hydroxylated (101) face of α-cristobalite (SiO2) bearing 4.9 Q³ silanols per nm², etch step (*O)2SiCl2 + HCl(g) → (*O)SiCl3 + *OH (HCl breaking the Si-O back bond; once the site has reacted with 1 HCl), A_cell = 1.63 nm²
functional: r2SCAN+rVV10
remark: so low a frequency is only rough
lower-bound value of the transition structure's imaginary frequency: 125 1/cm